Computed values

According to r²SCAN, Gd3InO6 (R-3, No. 148) has a cutoff MFP giving half of the total lattice thermal conductivity at 300 K by the BTE with the r2SCAN meta-GGA of 116.1 nm and a four-phonon contribution to the total scattering rate of heat-carrying phonons at 300 K (BTE, r2SCAN) of 3.0 %.
According to r2SCAN+rVV10, Ge5Te6 (R-3m, No. 166) has a cutoff MFP giving half of the total lattice thermal conductivity at 300 K by the BTE with the r2SCAN meta-GGA of 10.5 nm and a four-phonon contribution to the total scattering rate of heat-carrying phonons at 300 K (BTE, r2SCAN) of 12.3 %.
At the r²SCAN level, Mn2SnS4 (Pnma, No. 62) shows a cutoff MFP giving half of the total lattice thermal conductivity at 300 K by the BTE with the r2SCAN meta-GGA of 16.5 nm, a four-phonon contribution to the total scattering rate of heat-carrying phonons at 300 K (BTE, r2SCAN) of 16.3 % and a ratio of polycrystalline to single-crystal lattice thermal conductivity for 50 nm grains at 300 K in r2SCAN of 75.1 %.
At the r²SCAN level, Gd2HgO4 (C2/m, No. 12) shows a cutoff MFP giving half of the total lattice thermal conductivity at 300 K by the BTE with the r2SCAN meta-GGA of 63.0 nm and a four-phonon contribution to the total scattering rate of heat-carrying phonons at 300 K (BTE, r2SCAN) of 6.4 %.
According to r²SCAN, HgCrTeO6 (C2/c, No. 15) has a cutoff MFP giving half of the total lattice thermal conductivity at 300 K by the BTE with the r2SCAN meta-GGA of 19.8 nm and a four-phonon contribution to the total scattering rate of heat-carrying phonons at 300 K (BTE, r2SCAN) of 9.2 %.
At the r²SCAN level, HfMoSb4 (Cm) shows a cutoff MFP giving half of the total lattice thermal conductivity at 300 K by the BTE with the r2SCAN meta-GGA of 44.8 nm and a four-phonon contribution to the total scattering rate of heat-carrying phonons at 300 K (BTE, r2SCAN) of 3.0 %.
According to r²SCAN, SrIn2As2 (P6_3/mmc, No. 194) has a cutoff MFP giving half of the total lattice thermal conductivity at 300 K by the BTE with the r2SCAN meta-GGA of 34.0 nm, a four-phonon contribution to the total scattering rate of heat-carrying phonons at 300 K (BTE, r2SCAN) of 7.3 % and a κ_L(isotopically pure)/κ_L(natural) − 1 (r2SCAN, 300 K) of 0.27 %.
According to r²SCAN, α-Y2Si2O7 (P-1) has a cutoff MFP giving half of the total lattice thermal conductivity at 300 K by the BTE with the r2SCAN meta-GGA of 8.5 nm and a four-phonon contribution to the total scattering rate of heat-carrying phonons at 300 K (BTE, r2SCAN) of 9.0 %.
At the r2SCAN+rVV10 level, InAsTe3 (P2_1/m, No. 11) shows a cutoff MFP giving half of the total lattice thermal conductivity at 300 K by the BTE with the r2SCAN meta-GGA of 20.9 nm, a four-phonon contribution to the total scattering rate of heat-carrying phonons at 300 K (BTE, r2SCAN) of 6.5 % and an isotope effect P = κ_pure/κ_nat − 1 on the lattice thermal conductivity at 300 K in vdW-corrected r2SCAN of 0.2 %.
According to r²SCAN, YWN2 (Pnma, No. 62) has a cutoff MFP giving half of the total lattice thermal conductivity at 300 K by the BTE with the r2SCAN meta-GGA of 54.2 nm and a four-phonon contribution to the total scattering rate of heat-carrying phonons at 300 K (BTE, r2SCAN) of 2.8 %.
According to r²SCAN, Y6MnSi2S14 (P3, No. 143) has a cutoff MFP giving half of the total lattice thermal conductivity at 300 K by the BTE with the r2SCAN meta-GGA of 39.0 nm and a four-phonon contribution to the total scattering rate of heat-carrying phonons at 300 K (BTE, r2SCAN) of 5.7 %.
According to r²SCAN, Hg2Ge2AsP3 (C2) has a cutoff MFP giving half of the total lattice thermal conductivity at 300 K by the BTE with the r2SCAN meta-GGA of 54.8 nm and a four-phonon contribution to the total scattering rate of heat-carrying phonons at 300 K (BTE, r2SCAN) of 20.6 %.
According to r²SCAN, Sc3CrO6 (R-3, No. 148) has a cutoff MFP giving half of the total lattice thermal conductivity at 300 K by the BTE with the r2SCAN meta-GGA of 63.7 nm and a four-phonon contribution to the total scattering rate of heat-carrying phonons at 300 K (BTE, r2SCAN) of 2.4 %.
At the r2SCAN+rVV10 level, SrSbBr (P2_1/m, No. 11) shows a cutoff MFP giving half of the total lattice thermal conductivity at 300 K by the BTE with the r2SCAN meta-GGA of 9.1 nm and a four-phonon contribution to the total scattering rate of heat-carrying phonons at 300 K (BTE, r2SCAN) of 15.8 %.
According to r2SCAN+rVV10, Pt3Se4 (R-3m, No. 166) has a cutoff MFP giving half of the total lattice thermal conductivity at 300 K by the BTE with the r2SCAN meta-GGA of 69.4 nm and a four-phonon contribution to the total scattering rate of heat-carrying phonons at 300 K (BTE, r2SCAN) of 5.0 %.
At the r2SCAN+rVV10 level, BiSb3Te3 (R-3m, No. 166) shows a cutoff MFP giving half of the total lattice thermal conductivity at 300 K by the BTE with the r2SCAN meta-GGA of 12.5 nm and a four-phonon contribution to the total scattering rate of heat-carrying phonons at 300 K (BTE, r2SCAN) of 11.2 %.
At the r2SCAN+rVV10 level, Mg2In2Se4S (P-3m1) shows a cutoff MFP giving half of the total lattice thermal conductivity at 300 K by the BTE with the r2SCAN meta-GGA of 25.1 nm and a four-phonon contribution to the total scattering rate of heat-carrying phonons at 300 K (BTE, r2SCAN) of 18.2 %.
According to r²SCAN, Al6IrO12 (R-3, No. 148) has a cutoff MFP giving half of the total lattice thermal conductivity at 300 K by the BTE with the r2SCAN meta-GGA of 45.5 nm and a four-phonon contribution to the total scattering rate of heat-carrying phonons at 300 K (BTE, r2SCAN) of 3.1 %.
According to r²SCAN, YMnGaO5 (Pbam, No. 55) has a cutoff MFP giving half of the total lattice thermal conductivity at 300 K by the BTE with the r2SCAN meta-GGA of 78.8 nm and a four-phonon contribution to the total scattering rate of heat-carrying phonons at 300 K (BTE, r2SCAN) of 2.6 %.
At the r²SCAN level, GdScS3 (Pnma) shows a cutoff MFP giving half of the total lattice thermal conductivity at 300 K by the BTE with the r2SCAN meta-GGA of 19.8 nm and a four-phonon contribution to the total scattering rate of heat-carrying phonons at 300 K (BTE, r2SCAN) of 14.8 %.
At the r²SCAN level, LaGeH (Cmcm, No. 63) shows a cutoff MFP giving half of the total lattice thermal conductivity at 300 K by the BTE with the r2SCAN meta-GGA of 37.5 nm and a four-phonon contribution to the total scattering rate of heat-carrying phonons at 300 K (BTE, r2SCAN) of 8.5 %.
According to r²SCAN, La3GdO (Pm-3m, No. 221) has a cutoff MFP giving half of the total lattice thermal conductivity at 300 K by the BTE with the r2SCAN meta-GGA of 29.0 nm and a four-phonon contribution to the total scattering rate of heat-carrying phonons at 300 K (BTE, r2SCAN) of 17.4 %.
At the r²SCAN level, Ag2FeSnTe4 (I-42m, No. 121) shows a cutoff MFP giving half of the total lattice thermal conductivity at 300 K by the BTE with the r2SCAN meta-GGA of 91.9 nm and a four-phonon contribution to the total scattering rate of heat-carrying phonons at 300 K (BTE, r2SCAN) of 24.4 %.
At the r2SCAN+rVV10 level, Cs2MnTe2 (Ibam, No. 72) shows a cutoff MFP giving half of the total lattice thermal conductivity at 300 K by the BTE with the r2SCAN meta-GGA of 13.0 nm and a four-phonon contribution to the total scattering rate of heat-carrying phonons at 300 K (BTE, r2SCAN) of 11.3 %.